## PdNi5 [No. 189], (10-10) facet, film thickness 3.8 Å
DFT (PBEsol) results
work function: 4.6 eV

## BeZnS2 [No. 8], (010) facet, film thickness 3.6 Å
r2SCAN+D4 results
surface energy: 0.5 J/m²

## GaSH [P1], Cd substituting for Ga (site 2 of 2), 1 in 8
r2SCAN+D3(BJ) results
net spin moment of the cell: 1 μB
largest spin moment on one atom: 0.106 μB

## MnAl [No. 221], Hf_Mn center, substituted fraction x = 1/16
DFT (PBEsol) results
substitution energy: 0.8 eV